Al₃In₃N₈Y₂ [#166] by WC (remark: doubtful: it includes the strain energy of another functional's geometry) -> formation energy referenced to the R-3m phases of YIn₃N₄ and YAl₃N₄ 71.06 meV per atom